First-principles data

C DB backed by three Si atoms near the interface of SiO2 with the polar faces of 4H-SiC, interface model 2, 1.0 Å from the SiO2/4H-SiC(000-1) C-face interface (interface 2), on the 4H-SiC side / TASK (remark: one site in one model; the same calculation in HSE06 failed its lab check) / 0/-1 trap level above the valence band edge of 4H-SiC 1.22 eV